First-principles data

When BiTeSe3 (P2_1/m) (pressure: 1.5 GPa) is calculated with BEEF-vdW, the density of states within about 0.2 eV of the Fermi energy is 0.380 states/eV per atom.

When TiPtSi2 (Pmmm) is calculated with WC, the density of states within about 0.2 eV of the Fermi energy is 0.545 states/eV per atom and the mean carrier speed at the Fermi energy is 4.470 10⁵ m/s.

We ran TPSS on Mo3CrAl2C2 (P3m1) (+2.25% [1-100]/[11-20] shear strain) and found that its density of states within about 0.2 eV of the Fermi energy is 0.650 states/eV per atom.

We ran r²SCAN on FeB-type MnB (Pnma) (-0.75% uniaxial strain along [010]) and found that its density of states within about 0.2 eV of the Fermi energy is 0.222 states/eV per atom, its near-EF spin polarization is 1.24 % and its maximum local spin moment is 2.179 Bohr magnetons.

When Ti8Cd (I4/mmm) is calculated with r²SCAN (remark: doubtful: the average over energy may be far from the value at the Fermi level itself, and can even change the other way), the density of states within about 0.2 eV of the Fermi energy is 1.178 states/eV per atom.

We ran LDA on K2CrSe2 (Ibam) (remark: not the ground state) and found that its density of states within about 0.2 eV of the Fermi energy is 0.489 states/eV per atom, its near-EF spin polarization is 100 % and its maximum local spin moment is 3.626 Bohr magnetons.

When Nb3Ru (P4/mmm) is calculated with PBEsol, the density of states within about 0.2 eV of the Fermi energy is 0.545 states/eV per atom and the mean carrier speed at the Fermi energy is 5.559 10⁵ m/s.

When Hf2V3Mo2 (R-3m) is calculated with PBEsol, the density of states within about 0.2 eV of the Fermi energy is 1.392 states/eV per atom, the Voigt–Reuss–Hill shear modulus is 41.88 GPa, the modulus of elasticity (Hill average) is 116.5 GPa, the C11 is 243.4 GPa, the C12 is 148.1 GPa and the C13 is 158.7 GPa.

We ran r²SCAN on TaMo2 (Fd-3m) and found that its density of states within about 0.2 eV of the Fermi energy is 0.934 states/eV per atom, its Voigt–Reuss–Hill shear modulus is 57.58 GPa, its modulus of elasticity (Hill average) is 160.3 GPa, its C11 is 299.4 GPa, its C12 is 220.4 GPa and its C44 is 74.16 GPa.

When Ni5Ag3 (Cmmm) is calculated with r²SCAN, the density of states within about 0.2 eV of the Fermi energy is 0.946 states/eV per atom, the near-EF spin polarization is -69.26 % and the maximum local spin moment is 0.727 Bohr magnetons.

We ran HSE06 on Sn3ZnSe4 (R-3m) and found that its density of states within about 0.2 eV of the Fermi energy is 0.038 states/eV per atom.

When Pt2Ni3Pb4 (P3m1) is calculated with PBEsol, the density of states within about 0.2 eV of the Fermi energy is 0.526 states/eV per atom, the Voigt–Reuss–Hill shear modulus is 40.83 GPa, the modulus of elasticity (Hill average) is 109.8 GPa, the C11 is 165.9 GPa, the C12 is 100.8 GPa and the C13 is 77.76 GPa.

We ran MS-PBEl on InAl3N3As (Cm) (using the InAl3N3P cell parameters) and found that its density of states within about 0.2 eV of the Fermi energy is 0.132 states/eV per atom.

When Nb4Ni3 (P6/mmm) (using the Nb4Au3 cell parameters) is calculated with SOGGA, the density of states within about 0.2 eV of the Fermi energy is 1.275 states/eV per atom.

We ran LDA on BaTi2ZrO6 (P4/mmm) and found that its density of states within about 0.2 eV of the Fermi energy is 0.482 states/eV per atom.

When Fe7Ga (I4/mmm) is calculated with AM05+SOC, the density of states within about 0.2 eV of the Fermi energy is 0.949 states/eV per atom, the maximum local spin moment is 2.312 Bohr magnetons and the maximum absolute m_orb over all atomic sites is 0.058 Bohr magnetons.

We ran r²SCAN on Ti3AuIn2 (P4/mmm) ((001)-plane biaxial strain: +3%) and found that its density of states within about 0.2 eV of the Fermi energy is 0.882 states/eV per atom, its energy difference ΔE with respect to the unstrained lattice is 15.22 meV atom⁻¹ and its avg. in-plane stress (+ = tension) is 4.277 GPa.

We ran PBEsol on NbPd2 (Immm) (pressure: 12 GPa) and found that its density of states within about 0.2 eV of the Fermi energy is 0.574 states/eV per atom and its mean carrier speed at the Fermi energy is 5.940 10⁵ m/s.

When V2Ru (P-3m1) is calculated with rVV10, the density of states within about 0.2 eV of the Fermi energy is 0.597 states/eV per atom.

When La2FeHgO6 (R-3) (using the La2FeZnO6 cell parameters) is calculated with PBEsol, the density of states within about 0.2 eV of the Fermi energy is 0.547 states/eV per atom, the near-EF spin polarization is -100 % and the maximum local spin moment is 1.659 Bohr magnetons.

When Ti4TaC5 (I4/m) (at 15 GPa) is calculated with HSE06, the density of states within about 0.2 eV of the Fermi energy is 0.149 states/eV per atom.

We ran r²SCAN on RuRh (P-3m1) (ε_[11-20] = +2%, uniaxial) and found that its density of states within about 0.2 eV of the Fermi energy is 1.178 states/eV per atom, its energy difference ΔE with respect to the unstrained lattice is 6.700 meV atom⁻¹ and its σ (uniaxial, tension positive) is 7.899 GPa.

We ran PBEsol on D022 VPt3 (I4/mmm) (+2.4% biaxial strain in the (001) plane, other dimensions held) and found that its density of states within about 0.2 eV of the Fermi energy is 0.983 states/eV per atom, its mean carrier speed at the Fermi energy is 2.873 10⁵ m/s, its near-EF spin polarization is 30.76 %, its maximum local spin moment is 0.557 Bohr magnetons, its energy difference ΔE with respect to the unstrained lattice is 29.38 meV atom⁻¹ and its avg. in-plane stress (+ = tension) is 12.98 GPa. As measured, unstrained VPt3 (phase not stated) has an ordered moment of 1 μB (for V, 1.7 K, atomically ordered).

When Re2MoTe6 (C2/m) (pressure: 8 GPa) is calculated with rev-vdW-DF2, the density of states within about 0.2 eV of the Fermi energy is 0.469 states/eV per atom.